Calculated properties

Sn2La2Sr (space group P4/mbm) by r2SCAN => density of states at the Fermi energy including spin-orbit interaction 0.45 per eV per atom
Cr2MoW (space group Fm-3m) by r2SCAN => density of states at the Fermi energy including spin-orbit interaction 0.47 per eV per atom